Computed values

When rhombohedral LiNbF3 (space group R-3, #148) is calculated with DFT (PBEsol), the E_form is -2.58 eV per atom.
We ran DFT-LDA on orthorhombic CuInSn2O6 (space group Amm2, #38) and found that its E_form is -1.18 eV per atom.
When monoclinic GaAl5P3As3 (space group Cm, #8) is calculated with DFT (PBE), the E_form is -0.52 eV per atom.
We ran DFT (PBEsol) on VRe2Sn (space group Ama2) (remark: doubtful: it includes the strain energy of another functional's geometry) and found that its E_form is 0.25 eV per atom.
We ran DFT (PBEsol) on Nb3GeS4O (space group P-6m2) (remark: doubtful: it includes the strain energy of another functional's geometry) and found that its E_form is -0.61 eV per atom.
When trigonal YAgOTe (space group P3m1, #156) is calculated with r2SCAN+D3(BJ)-ATM, the E_form is -1.51 eV per atom.
We ran DFT (PBEsol) on monoclinic Ni3Sn4 (space group C2/m, #12) and found that its E_form is -0.29 eV per atom. Experimentally, Ni3Sn4 (C2/m) has a formation enthalpy of -168 kJ/mol (298 K).
We ran DFT (PBE) on monoclinic Li2Mn3NbO8 (space group C2/m, #12) and found that its E_form is -2.03 eV per atom.
When CrFeB8 (space group P2/m) is calculated with DFT (PBE) (remark: doubtful: it includes the strain energy of another functional's geometry), the E_form is -0.24 eV per atom.
We ran WC on Na4AgInH8 (space group Cmmm) (remark: doubtful: it relaxed to a cell whose proportions differ from the given one's by over 8%) and found that its E_form is 0.05 eV per atom.
We ran PW91 on monoclinic Hf2SiN4 (space group Pm, #6) (remark: doubtful: it includes the strain energy of another functional's geometry) and found that its E_form is -1.15 eV per atom.
We ran SevenNet-0 (machine-learned potential) on rhombohedral Al4P3As (space group R-3m, #166) and found that its E_form is -0.39 eV per atom.
We ran DFT (PBE) on trigonal Mg2PBr (space group P3m1, #156) and found that its E_form is -0.98 eV per atom.
We ran DFT-LDA on tetragonal Ca2CuO2Cl2 (space group I4/mmm, #139) (remark: doubtful: it includes the strain energy of another functional's geometry) and found that its E_form is -2.36 eV per atom.
When rhombohedral Ba2BiTaO6 (space group R-3, #148) is calculated with TPSS (remark: doubtful: it includes the strain energy of another functional's geometry), the E_form is -2.57 eV per atom.
We ran DFT (r2SCAN) on B2 AgCl and found that its E_form is -0.50 eV per atom. Experiment gives AgCl (Fm-3m) a formation enthalpy of -30.4 kcal/mol (298 K).